tetragonal CaAlSi(100) slab (space group No. 109), thickness t = 6.3 Å
functional: BEEF-vdW
remark: doubtful: it includes the strain energy of another functional's geometry
surface energy: 1.0 J/m2

orthorhombic ZrPtGa2(001) slab (space group No. 62), thickness t = 9.8 Å
functional: HSE12
remark: doubtful: it includes the strain energy of another functional's geometry
surface energy: 2.1 J/m2

Nb3Pd2 (space group I4/mmm), (101) surface, 11.0 Å film
functional: r2SCAN+SOC
remark: doubtful: it includes the strain energy of another functional's geometry
surface energy: 2.4 J/m2

orthorhombic MgCd2S2Se(100) slab (space group No. 44), thickness t = 10.4 Å
functional: HSE06
surface energy: 0.4 J/m2

monoclinic Cu2HgSiS3Se(010) slab (space group No. 8), thickness t = 11.6 Å
functional: HSE12s+SOC
remark: doubtful: it includes the strain energy of another functional's geometry
surface energy: 0.4 J/m2

cubic ScAgCuIn(110) slab (space group No. 216), thickness t = 13.8 Å
functional: r2SCAN+D3(BJ)
surface energy: 1.6 J/m2

trigonal LaCu2P2(11-20) slab (space group No. 164), thickness t = 7.9 Å
functional: PBEsol
surface energy: 1.0 J/m2

NbRh3 (space group Pm-3m), (111) surface, 11.1 Å film
functional: r2SCAN+SOC
surface energy: 2.5 J/m2

tetragonal HfFe4Ge6(001) slab (space group No. 121), thickness t = 4.3 Å
functional: r2SCAN
surface energy: 1.1 J/m2

elemental rhodium(001) slab, thickness t = 13.2 Å
functional: PBEsol
surface energy: 2.8 J/m2

tetragonal Zr3In2Al(110) slab (space group No. 123), thickness t = 6.5 Å
functional: PBEsol
surface energy: 1.5 J/m2

trigonal AuCu5Sn6(11-20) slab (space group No. 162), thickness t = 3.6 Å
functional: BLYP
remark: doubtful: it includes the strain energy of another functional's geometry
surface energy: 0.5 J/m2

rhombohedral BaCa2Mg2Sn2(10-11) slab (space group No. 166), thickness t = 13.0 Å
functional: MACE-MPA-0 (machine-learned potential)
surface energy: 0.6 J/m2

tetragonal Hf5Se4(110) slab (space group No. 87), thickness t = 21.9 Å
functional: HSE06
remark: doubtful: it includes the strain energy of another functional's geometry
surface energy: 0.6 J/m2

rhombohedral Sc4Pt2AuAg(11-20) slab (space group No. 166), thickness t = 9.3 Å
functional: HSE06
remark: doubtful: it includes the strain energy of another functional's geometry
surface energy: 1.2 J/m2

rhombohedral LaPdCuGa(11-20) slab (space group No. 160), thickness t = 6.5 Å
functional: PBEsol
surface energy: 1.2 J/m2

monoclinic Bi3Te2Se2(001) slab (space group No. 12), thickness t = 14.8 Å
functional: PBEsol
surface energy: 0.2 J/m2

calcium-intercalated graphite (CaC6), (10-10) slab, thickness t = 5.0 Å
functional: r2SCAN+D3(BJ)
surface energy: 2.7 J/m2

cubic MgScZnIn(110) slab (space group No. 216), thickness t = 21.6 Å
functional: PET-OMat-S (machine-learned potential)
surface energy: 0.7 J/m2

Cs3F2Cl (space group P-3m1), (10-10) surface, 11.4 Å film
functional: TM
remark: doubtful: it includes the strain energy of another functional's geometry
surface energy: 0.4 J/m2

orthorhombic BeCdSe2(100) slab (space group No. 31), thickness t = 11.7 Å
functional: r2SCAN+SOC
remark: doubtful: it includes the strain energy of another functional's geometry
surface energy: 0.3 J/m2

MgW4Ir5 (space group P4/mmm), (110) surface, 5.9 Å film
functional: r2SCAN
surface energy: 3.3 J/m2

tetragonal Hf6FeNi(100) slab (space group No. 139), thickness t = 11.2 Å
functional: PET-OMat-S (machine-learned potential)
surface energy: 1.5 J/m2

hexagonal ScInAl(11-20) slab (space group No. 187), thickness t = 9.3 Å
functional: HSE06
remark: doubtful: it includes the strain energy of another functional's geometry
surface energy: 0.9 J/m2

orthorhombic CdZnO2(100) slab (space group No. 33), thickness t = 5.9 Å
functional: vdW-DF-cx
remark: doubtful: it includes the strain energy of another functional's geometry
surface energy: 1.1 J/m2

orthorhombic Cd3S2Se(010) slab (space group No. 43), thickness t = 18.8 Å
functional: PBEsol
surface energy: 0.4 J/m2

tetragonal VMo4Si3(101) slab (space group No. 140), thickness t = 4.3 Å
functional: HSE06
remark: doubtful: it includes the strain energy of another functional's geometry
surface energy: 2.4 J/m2

rhombohedral Hf4C3(10-11) slab (space group No. 166), thickness t = 14.1 Å
functional: r2SCAN
surface energy: 3.4 J/m2

6R-calcium disilicide(11-20) slab (space group No. 166), thickness t = 5.8 Å
functional: r2SCAN
surface energy: 0.9 J/m2

tetragonal VPt7(100) slab (space group No. 139), thickness t = 3.9 Å
functional: PBEsol
surface energy: 2.3 J/m2

Rb2VCl3F (space group Immm), (100) surface, 4.2 Å film
functional: PBEsol
remark: not the ground state
surface energy: 0.3 J/m2

VNi2Ga (space group I4/mmm), (100) surface, 5.9 Å film
functional: PBEsol
surface energy: 2.2 J/m2